DFT-r2SCAN run on AgF7Rh in Pnma finished: energy separation to the next valence band of the same spin = 0.03 eV
r2SCAN+U run on CaO12P3TaTi in R3c finished: energy separation to the next valence band of the same spin = 0.00 eV
DFT-r2SCAN run on VS (vanadium(II) sulfide) in Cmcm finished: energy separation to the next valence band of the same spin = 0.00 eV
DFT-r2SCAN run on IrLa6O12 in R-3 finished: energy separation to the next valence band of the same spin = 0.00 eV
DFT-r2SCAN run on Ba2LaO6Ru in C2/m finished: energy separation to the next valence band of the same spin = 0.17 eV
r2SCAN+U run on CoF6NiSr in P-31c finished: energy separation to the next valence band of the same spin = 0.00 eV, energy distance to the opposite-spin VBM = 0.73 eV
r2SCAN+U run on ZnScMo3O8 in Cc finished: energy separation to the next valence band of the same spin = 0.00 eV
DFT-r2SCAN run on Y2MnNpO8 in C2/m finished: energy separation to the next valence band of the same spin = 0.17 eV
r2SCAN+U run on Na2CeCl5 in Cmcm finished: energy separation to the next valence band of the same spin = 0.00 eV, energy distance to the opposite-spin VBM = 1.69 eV
r2SCAN+rVV10 run on Br6LiReTl in P-31c finished: energy separation to the next valence band of the same spin = 0.00 eV
r2SCAN+U+rVV10 run on Cl6InVY in P-31c finished: energy separation to the next valence band of the same spin = 0.00 eV
DFT-r2SCAN run on B2ClO4Yb in P-1 finished: energy separation to the next valence band of the same spin = 0.41 eV, energy distance to the opposite-spin VBM = 0.06 eV